Calculated properties

[r2SCAN+rVV10] C2/m ZnV2O6(10-1) on P4/nbm BaAl2Te4(100): work of separation W_sep = 0.387 J/m^2, shortest film–substrate distance = 2.73 Å, interface dipole barrier = -0.243 eV
[r2SCAN+rVV10] Fm-3m PtIn2(111) on P63mc MgTe(10-10) (remark: this method failed a lab check: work of separation): work of separation W_sep = 0.841 J/m^2
[r2SCAN+rVV10] R-3m B6P(01-12) on Cmcm Ta3N5(001): work of separation W_sep = 3.38 J/m^2, shortest film–substrate distance = 1.51 Å, interface dipole barrier = 1.85 eV
[r2SCAN+rVV10] Fd-3m Si(110) on Fm-3m K2Se(110): work of separation W_sep = 0.807 J/m^2, shortest film–substrate distance = 2.34 Å, interface dipole barrier = 2.85 eV
[r2SCAN+rVV10] Pa-3 ZnSe2(100) on Amm2 BaTiO3(100): work of separation W_sep = 0.476 J/m^2, shortest film–substrate distance = 2.76 Å, interface dipole barrier = -0.279 eV
[r2SCAN+rVV10] Im-3m W(110) on P6/mmm TiB2(10-11), coincidence cell 2: work of separation W_sep = 4.84 J/m^2, shortest film–substrate distance = 2.12 Å, work function of W minus that of TiB2 = 0.435 eV
[r2SCAN+rVV10] Fm-3m NaCl(100) on P31c Si3N4(10-10), fit 2: work of separation W_sep = 0.966 J/m^2, shortest film–substrate distance = 2.10 Å, interface dipole barrier = -0.756 eV
[r2SCAN+rVV10] R-3 BaSnF6(01-12) on R-3c InF3(10-14): work of separation W_sep = 1.22 J/m^2, shortest film–substrate distance = 2.06 Å, interface dipole barrier = -1.28 eV
[r2SCAN+rVV10] F-43m InP(100) on P4/nmm BiOF(001): work of separation W_sep = 0.477 J/m^2, shortest film–substrate distance = 2.35 Å, interface dipole barrier = 0.788 eV
[r2SCAN+rVV10] Pm-3m BaMoO3(100) on Fm-3m NaCl(100) (remark: this method failed a lab check: work of separation): work of separation W_sep = 1.24 J/m^2
[r2SCAN+rVV10] R-3m PdCoO2(01-15) on P6_3/mmc Ti2AlC(0001): work of separation W_sep = 5.14 J/m^2, shortest film–substrate distance = 1.91 Å, work function of PdCoO2 minus that of Ti2AlC = 0.867 eV
[r2SCAN+rVV10] Fm-3m CsF(110) on Pbam Ca2SnO4(010): work of separation W_sep = 1.18 J/m^2, shortest film–substrate distance = 2.08 Å, interface dipole barrier = -3.55 eV
[r2SCAN+rVV10] Fm-3m Ag(111) on P4_2/mnm GeO2(100), coincidence cell 3 (remark: this method failed a lab check: work of separation): work of separation W_sep = 0.694 J/m^2
[r2SCAN+rVV10] Fm-3m CdO(100) on P-3m1 La2O3(0001): work of separation W_sep = 1.13 J/m^2, shortest film–substrate distance = 2.28 Å, interface dipole barrier = 0.0253 eV
[r2SCAN+rVV10] I-42d CuAlSe2(110) on Cc Ga2Se3(010): work of separation W_sep = 1.16 J/m^2, shortest film–substrate distance = 2.39 Å, interface dipole barrier = 0.594 eV
[r2SCAN+rVV10] P42/mnm ZnF2(110) on P63mc AlN(10-10): work of separation W_sep = 2.14 J/m^2, shortest film–substrate distance = 1.77 Å, interface dipole barrier = 1.32 eV
[r2SCAN+rVV10] P63/mmc BN(0001) on F-43m BP(110), fit 3: work of separation W_sep = 0.311 J/m^2, shortest film–substrate distance = 3.32 Å, interface dipole barrier = -0.338 eV
[r2SCAN+rVV10] I-42d CuInTe2(110) on R3m GeTe(11-20): work of separation W_sep = 0.695 J/m^2, shortest film–substrate distance = 2.65 Å, interface dipole barrier = -0.0275 eV
[r2SCAN+rVV10] Fd-3m Y2Ti2O7(100) on Ia-3 Lu2O3(100): work of separation W_sep = 1.44 J/m^2, shortest film–substrate distance = 1.88 Å, interface dipole barrier = -0.0858 eV
[r2SCAN+rVV10] Fd-3m NdMg2(111) on Pmc2_1 AlGaN2(010) [wurtzite (10-10)] (remark: this method failed a lab check: work of separation): work of separation W_sep = 2.77 J/m^2
[r2SCAN+rVV10] Pm-3n Nb3Ge(100) on Fm-3m CaO(100) (remark: this method failed a lab check: work of separation): work of separation W_sep = 1.38 J/m^2
[r2SCAN+rVV10] Fm-3m CaF2(111) on P4/nmm BiOBr(001): work of separation W_sep = 0.195 J/m^2, shortest film–substrate distance = 2.98 Å, interface dipole barrier = 0.137 eV
[r2SCAN+rVV10] Pbcn Mo2C(101) on P2_1/m V2O5(001) (remark: this method failed a lab check: work of separation): work of separation W_sep = 3.11 J/m^2
[r2SCAN+rVV10] Pnnm NiSb2(110) on Fm-3m Ba2MgWO6(110) (remark: this method failed a lab check: work of separation): work of separation W_sep = 1.00 J/m^2